{"formula": "tetragonal MgTiPt₆", "sg": "#123", "case": "neutral Pt on the Mg site (Pt_Mg), 32-atom cell, from the pure elements", "xc": "OFR2", "remark": "doubtful: it includes the strain energy of another functional's geometry", "formation enthalpy [eV]": 2.78}
{"formula": "monoclinic VPt₄Pd₂ (110)", "sg": "#12", "case": "7.0 Å film", "xc": "r2SCAN", "electron work function [eV]": 5.08}
{"formula": "monoclinic Pt₆PdNi₈", "sg": "#12", "case": "neutral Ni on the Pt site (Ni_Pt) (site 1 of 2), 30-atom cell", "xc": "HSE06", "remark": "doubtful: the cells may be in different spin or electronic states, so their differences needn't come from the stated change", "average DOS within approximately ±0.4 eV of the Fermi level [states/eV per atom]": 0.347, "spin polarization near the Fermi level [%]": -30.93, "total spin moment per cell [μB]": 22.43, "maximum local spin moment [μB]": 1.312}
{"formula": "monoclinic Ti₂IrO₅", "sg": "#12", "case": "neutral missing Ti atom (v_Ti) (site 1 of 2), 48-atom cell", "xc": "PBEsol", "average DOS within approximately ±0.4 eV of the Fermi level [states/eV per atom]": 0.309, "total spin moment per cell [μB]": 0.000, "maximum local spin moment [μB]": 0.000}